Simulation summary

[transition-state theory on r²SCAN+rVV10] Cu₂O(100) with 5.6×10¹⁴ cm⁻² bridging OH (copper native oxide model), reaction [C6H6N]* + HfCl4 → Cl* + [C6H6N]HfCl3 at a full inhibitor layer of aniline (bound by aniline + OH* → C6H6N* + H2O; 4.2 per nm²), cell footprint 1.43 nm², gas pressure set to 10 Pa (remark: not checked against measurements; from a constrained structure, not a true saddle; in the adsorbed product the ligand only bridges to the surface; with estimated vibrations): log10 of the backward rate constant (s⁻¹) at 250 °C = 8.2
[HSE06 ΔSCF on r²SCAN+rVV10 geometries] SiO₂(101) (α-cristobalite, single SiOH: 4.9 nm⁻²), C atom (in a molecule with no bond to the surface; bonded to 3 H and C; one of 4 alike) of intact adsorbed Si(OEt)4, adsorbed at an areal density of 0.61/nm² (remark: not checked against measurements): core-level C 1s binding-energy shift (relative to C bonded to 3 H and C in gaseous Si(OEt)4) = 0.22 eV
[DD-r²SCAN] α-GaN, Rh_Ga, total spin moment of 2 μB in the 0 charge state and 3 μB in the -1 charge state (remark: such values missed their lab check): emission linewidth at 0 K for electron capture by the 0 charge state = 0.46 eV, emission FWHM at 0 K for hole capture in charge state -1 = 0.43 eV
[HSE06] c-Si, Hᵢ–Feᵢ center, μ_tot(q = +2) = 3 μB, μ_tot(q = +1) = 2 μB, q = +2 in a metastable atomic configuration (remark: such values missed their lab check): emission linewidth at 0 K for electron capture by the +2 charge state = 0.15 eV